DFT results

We ran r2SCAN meta-GGA on La2Mg3Pd2Al (Cm) and found that its Im ε_inter at ħω = 0.5 eV is 73, its Im ε_inter at ħω = 0.75 eV is 47, its Im ε_inter at ħω = 1 eV is 31, its Im ε_inter at ħω = 1.25 eV is 25, its Im ε_inter at ħω = 1.5 eV is 26 and its Im ε_inter at ħω = 2 eV is 22.
We ran r2SCAN meta-GGA on orthorhombic GaAuLa (Imm2) and found that its Im ε_inter at ħω = 3 eV is 10 and its Im ε_inter at ħω = 5 eV is 7.8.
When HfRu4Ga3 (Pmmm) is calculated with r2SCAN meta-GGA, the Im ε_inter at ħω = 0.5 eV is 40, the Im ε_inter at ħω = 0.75 eV is 30, the Im ε_inter at ħω = 1 eV is 20, the Im ε_inter at ħω = 1.25 eV is 16, the Im ε_inter at ħω = 1.5 eV is 12 and the Im ε_inter at ħω = 2 eV is 10.
When tetragonal PtCo2Zr2 (P4/mbm) is calculated with r2SCAN meta-GGA, the Im ε_inter at ħω = 0.5 eV is 60, the Im ε_inter at ħω = 0.75 eV is 44, the Im ε_inter at ħω = 1 eV is 37, the Im ε_inter at ħω = 1.25 eV is 31, the Im ε_inter at ħω = 1.5 eV is 31 and the Im ε_inter at ħω = 2 eV is 23.